Calculated properties

With r2SCAN, we obtain for hexagonal MgCdZnSe$_3$ (P6$_3$mc, No. 186) an a-axis lattice constant of 4.177 Å and a unit cell dimension c of 20.59 Å.